Computed values

GdFe₂GeC [Cmcm] / DFT-r2SCAN / magnetic moment: 0.00 μ_B/atom
RbNb₃O₆(TeO₃)₂ [Pbcm] / DFT-r2SCAN / magnetic moment: 0.00 μ_B/atom
Ti4FeZn [P4/mmm] / DFT-r2SCAN / magnetic moment: 0.00 μ_B/atom
Li2Sn2Se3 [C2/m] / r2SCAN+rVV10 / magnetic moment: 0.00 μ_B/atom
SrPdZn [Pnma] / DFT-r2SCAN / magnetic moment: 0.00 μ_B/atom
Nb₆Ni₁₆Si₇ G phase / DFT-r2SCAN / magnetic moment: 0.00 μ_B/atom
Ga8Ta7VF48 [P1] / DFT-r2SCAN / magnetic moment: 0.00 μ_B/atom
Ge₄SbTe₅ [Immm] / r2SCAN+rVV10 / magnetic moment: 0.00 μ_B/atom
MgAu₂F₈ [P2₁/c] / r2SCAN+rVV10 / magnetic moment: 0.00 μ_B/atom
Hf24Si15Sb [Imm2] / DFT-r2SCAN / magnetic moment: 0.00 μ_B/atom
Ca₃CuAg₂ [Pnma] / r2SCAN+rVV10 / magnetic moment: 0.00 μ_B/atom
GeSbTe₂Se [Cmc2₁] / r2SCAN+rVV10 / magnetic moment: 0.00 μ_B/atom
scheelite ZrGeO₄ / HSEsol / magnetic moment: 0.00 μ_B/atom
Ni₄Cu₂GeSi [P4/mmm] / DFT-r2SCAN / magnetic moment: 0.00 μ_B/atom
CuPdTe₄ [P2/m] / r2SCAN+rVV10 / magnetic moment: 0.00 μ_B/atom
Zr₄PtGa [I422] / DFT-r2SCAN / magnetic moment: 0.00 μ_B/atom
Pu₂Ni₂Sn [P4/mbm] / DFT-r2SCAN / magnetic moment: 0.00 μ_B/atom
Al₇Ti₈NbN₁₆ [P1̄] / DFT-r2SCAN / magnetic moment: 0.00 μ_B/atom
V₂Ru [I4/mmm] / DFT-r2SCAN / magnetic moment: 0.00 μ_B/atom
NaGeSbO₅ [C2/c] / DFT-r2SCAN / magnetic moment: 0.00 μ_B/atom
Zr6P2O [C2/m] / DFT (LDA) / magnetic moment: 0.00 μ_B/atom
Pt7In [Fm-3m] / DFT-r2SCAN / magnetic moment: 0.00 μ_B/atom
Sm₁₆MoZn₇Sb₃₂ [I4̄2m] / r2SCAN+rVV10 (remark: 4f moments left out; the magnetic order is undecided) / magnetic moment: 0.02 μ_B/atom
Cd₂Sn₂SbAs₃ [C2] / r2SCAN+rVV10 / magnetic moment: 0.00 μ_B/atom
Ni₂Rh₁₃ [P1̄] / DFT-r2SCAN (remark: the magnetic order is undecided) / magnetic moment: 0.27 μ_B/atom
CoNi₃Si₄ [P2₁/m] / DFT-r2SCAN / magnetic moment: 0.00 μ_B/atom
TbRh3B2 [P6/mmm] / DFT-r2SCAN (remark: 4f moments left out) / magnetic moment: 0.00 μ_B/atom
BaSrGaTaO₆ [F4̄3m] / DFT-r2SCAN / magnetic moment: 0.00 μ_B/atom
Zr5Ge2Sb2 [Cmcm] / DFT-r2SCAN / magnetic moment: 0.00 μ_B/atom
Nb3MoSe8 [Pm] / r2SCAN+rVV10 / magnetic moment: 0.00 μ_B/atom
ZnSO4 [Pnma] / DFT-r2SCAN / magnetic moment: 0.00 μ_B/atom
Co₄Ni₃ [I4/mmm] / DFT-r2SCAN / magnetic moment: 1.37 μ_B/atom